Computed values

formula & system & method & remark & mean Bader charge of Ca [e] & mean Bader charge of Zr [e] & mean Bader charge of O [e] \\
\hline
Ca-doped polar orthorhombic ZrO$_{2}$ (Pca2₁) with Ca on 6.25% of cation sites and charge-compensating vacancies on 3.12% of O sites & epitaxially strained to the (111) plane of the polar phase at 0% biaxial strain, in its own lowest-energy orientation, single Zr$_{30}$Ca$_{2}$O$_{62}$ SQS & r2SCAN+rVV10 & the best-oriented polar phase is strongly distorted & 1.60 & 2.69 & -1.35 \\